Simulation summary

Within PBEsol on r2SCAN+rVV10 geometries, a free-standing (001) film of 6 cation layers cut from θ (C2/m) Al2O3 (indexed on a 11.8 × 2.9 × 5.6 Å cell, 2×1 cell, with 1 × (3 O replaced by 2 N) on each face per 34 Å² cell) (remark: not checked against measurements) is found to have an energy change from the bare film (per 3 O replaced by 2 N, taking up NH3 and giving off H2O, negative if favorable) of 4.878 eV. Within harmonic transition-state theory on r2SCAN+rVV10//rev-vdW-DF2, the reaction Al(CH3)3I* → Al(CH3)2I* + CH3* on Al/Cu-terminated η2-CuAl(001) (axes b < c < a) (remark: the same calculation in rev-vdW-DF2 missed its lab check on barriers) is found to have a log10 of the forward rate constant in s⁻¹ (200 °C) of 8.5, a log10 of the forward rate constant in s⁻¹ (300 °C) of 9.3, a log10 of the forward rate constant in s⁻¹ (400 °C) of 9.9 and a log10 of the backward rate constant in s⁻¹ (300 °C, per site at unit coverages) of 2.7. the reaction Ru(Me-amd)(CO)* → Ru(CO)* + Me-amd* on Al/Ru-terminated RuAl(110) (Me-amd: N,N'-dimethylacetamidinate) was studied in RPBE//rev-vdW-DF2 (remark: this method puts whole depositions too far uphill), where its reaction energy (each species adsorbed separately) equals 0.25 eV. an added Zr atom in a-W39Si23N38 (initial guess: largest voids, structure relaxed, mean across sites) was studied in RPBE on r2SCAN geometries (remark: not checked against measurements; a learned potential made the glass; the glass settled further at some sites), where its solution energy (against bulk Zr) equals -1.70 eV. the sublimation In2(C4H11OSi)2(CH2SiMe3)4(s) → In2(C4H11OSi)2(CH2SiMe3)4(g) (C4H11OSi has SMILES C[Si](C)(C)C[O-], CH2SiMe3 has SMILES C[Si](C)(C)[CH2-]) (molecular crystal, sp. gr. P-1, Z(primitive) = 2, assumed isotypic with the Ga analogue) was studied in rev-vdW-DF2 (remark: this method missed its lab check on differences between like compounds), where its change in zero-point energy on sublimation equals -4.9 kJ/mol. A surface Al atom (bonded to 3 N, and to B of the adsorbate; level with the adsorbate-free surface's top heavy atom) beside reacted B2H6 (rearranged) on bare AlN(10-10) (coverage 1.08 per nm²) was studied in PBEsol ΔSCF on r2SCAN+rVV10 geometries (remark: its lab check passed, but had no case like this; other products may be lower), where its core-level Al 2p3/2 binding-energy shift (relative to the substrate's own line) equals 1.31 eV. the oxidative addition (OA) saddle point of the gas-phase reaction Rh(CH2CHCH2)(CO) + SiH2Cl2 → Rh(CH2CHCH2)(SiH2Cl)Cl(CO) (singlet-state reaction) was studied in ωB97X-D3(BJ), where its magnitude of the imaginary frequency equals 205 cm-1 and its total Hirshfeld charge on the first reactant's atoms equals 0.12 e. Within ωB97M-V with measured sublimation enthalpies and rev-vdW-DF2's formation energy of the solid, the reaction 5 TiCpCl3(g) + 21 SiH3Cl(g) → Ti5Si3(s) + 5 CpH(g) + 18 SiH2Cl2(g) + 11 H2(g) (remark: this method missed its lab check) is found to have a reaction enthalpy at 298 K of 0.17 eV. Within rev-vdW-DF2, silver replacing one titanium atom 2.8 Å below the C54 TiSi2(131) surface terminated by silicon and titanium (crystal axes a, b, c in order of increasing length) (remark: this method missed its lab check on pure metals) is found to have a substitution energy (Ag taken from solid Ag, Ti returned to solid Ti) of 3.21 eV and a segregation energy (from the like site 4.6 Å deep, negative if this site is favored) of 0.20 eV. 2H-MoS2:P (P63/mmc, [P] = 5.8×10²⁰ cm⁻³, 1.56% of S sites) (bulk layered structure, periodically repeated neutral impurities, r2SCAN+rVV10 lattice of the pure host, spin-orbit coupling not included) was studied in r2SCAN on r2SCAN+rVV10 geometries (remark: not checked against measurements), where its number of free holes per dopant equals 1. the precursor complex in the gas-phase ligand metathesis of GaH2(C2H5) with AlH3 giving GaH3 and AlH2(C2H5) (in the singlet electronic state) was studied in r2SCAN-D4//ωB97X-D3(BJ) (remark: not checked against measurements), where its enthalpy at 298 K relative to the separated reactants equals -141.5 kJ/mol. Within RPBE//rev-vdW-DF2, H2 adsorbed on Mo(321) precovered with 10.8 F per nm² (1.11 nm² cell) (remark: a rough estimate, and no saddle) is found to have an energy to press the molecule through the layer, relative to the gas of 0.80 eV. Within DD-r2SCAN, Sb at the Zn position in cubic ZnTe (total magnetic moment 1 μB for q = 0 and 0 μB for q = -1) (remark: one vibration describes it poorly; such values missed their lab check) is found to have a Huang Rhys factor (charge 0, from the geometry of charge -1) of 52, an effective phonon energy (charge 0, along the 0/-1 configuration coordinate) of 14 meV, a Huang Rhys factor (charge -1, from the geometry of charge 0) of 36, an effective phonon energy (charge -1, along the 0/-1 configuration coordinate) of 13 meV, an emission width at 0 K (electron capture at charge 0) of 0.08 eV and an emission width at 0 K (hole capture at charge -1) of 0.11 eV. the reaction CH3C(O)OOH + SiF3(Si(GeH3)2(SiH3)) → CH3COOH + SiF3(OSi(GeH3)2(SiH3)) in water (solutes in molecular (undissociated) form, 1 M in pure water, implicit solvation only) was studied in LC-ωPBE-D3(BJ)/SMD//B3LYP-D4 (remark: checked against only a few measurements), where its Gibbs energy of reaction at 25 °C equals -494.3 kJ/mol. Within DFT-r2SCAN, substoichiometric polar Pca2_1 ZrO2 with uncompensated oxygen vacancies occupying 1.56% of the O sublattice (lattice-matched to the (001) plane of the polar phase at 0% biaxial strain, in its own lowest-energy orientation, Zr32O63 supercell) (remark: not checked against measurements) is found to have an energy relative to the polar Pca21 film of 0.0 meV per formula unit. Within rev-vdW-DF2, the band of the antisymmetric deformation of CH3 bonded to C (4 modes per cell) at the reacting site after the step O-SiMe3* + AlMe2(OiPr) → O-AlMe(OiPr)* + SiMe4 (earlier: SiMe3(NMe2) binds at O-H and loses NMe2 as HNMe2) on hydroxylated α-cristobalite SiO2(101) (single silanols, 4.9 OH/nm²) (1.6 nm² surface cell) (remark: such values missed their lab check in r2SCAN+rVV10; the product may have lower forms) is found to have a harmonic wavenumber (intensity-weighted mean) of 1438 cm-1.